Computed values

We ran HSE06 on the Zn–Cd complex (Zn_Ga–Cd_Ga) in GaP (gallium monophosphide) (charge -1, spin 1/2, about Cs symmetry, nucleus: Cd with 4 P at 2.48 to 2.55 Å, part of the defect, 2.55 Å from the atom with the most spin) (remark: the isotropic part lacks core polarization) and found that its principal component of the ¹¹¹Cd A tensor smallest in absolute value is 78.8 MHz, its second-largest-magnitude principal value of the ¹¹¹Cd hyperfine tensor is 178 MHz and its principal component of the ¹¹¹Cd A tensor largest in absolute value is 187 MHz. When a Cd atom occupying a Si lattice site (Cd_Si) in zinc blende GeSi (an ordered alloy, charge 0, spin 1, about C3v symmetry, nucleus: Cd with 4 Ge at 2.50 to 2.60 Å, part of the defect, 2.6 Å from the atom with the most spin) is calculated with HSE06 (remark: the ground state is unsure; probably depends on the cell's size; the isotropic part lacks core polarization), the principal component of the ¹¹¹Cd A tensor smallest in absolute value is 95.0 MHz, the second-largest-magnitude principal value of the ¹¹¹Cd hyperfine tensor is 95.0 MHz and the principal component of the ¹¹¹Cd A tensor largest in absolute value is 184 MHz.